Simulation summary

tetragonal Ca<sub>15</sub>Ru(O<sub>2</sub>)<sub>16</sub> (I4/mmm, no. 139) by DFT (r2SCAN) => volume per atom 12.0 A^3/atom
tetragonal Na<sub>4</sub>Li<sub>2</sub>(O<sub>2</sub>)(SO<sub>4</sub>)<sub>2</sub> (I4/mmm, no. 139) by DFT (r2SCAN) => volume per atom 11.7 A^3/atom
tetragonal Co<sub>18</sub>Au<sub>20</sub>Ge<sub>3</sub> (I4/mmm, no. 139) by DFT (r2SCAN) => volume per atom 14.6 A^3/atom
monoclinic Sc<sub>3</sub>Ti<sub>3</sub>C<sub>5</sub> (Cm, no. 8) by DFT (r2SCAN) => volume per atom 12.6 A^3/atom